Simulation summary

Ge2K3LaO7 in P6_3/mmc
functional: DFT-r2SCAN
electron eff. mass (ab plane): 0.59 m_e
conduction-band effective mass along c: 0.54 m_e

Cl6LiMnSr in C2
functional: r2SCAN+U+rVV10
electron effective mass along an axis tilted 14 degrees from [101]: 2.8 m_e
electron m* (∥ b): 5.1 m_e
electron effective mass along an axis tilted 10 degrees from [10−1]: 18 m_e